{"formula": "TiMnTe2", "sg": "No. 164", "xc": "r2SCAN+rVV10", "density ρ [g/cc]": 6.27, "E_hull (compound itself excluded from the hull) [meV atom⁻¹]": 34, "crystal binding energy relative to isolated atoms [eV per atom]": 4.01, "DOS(E_F) [per eV per atom]": 0.06}
{"formula": "MnKTe2", "sg": "No. 119", "xc": "r2SCANh", "theoretical bandgap energy [eV]": 0.00}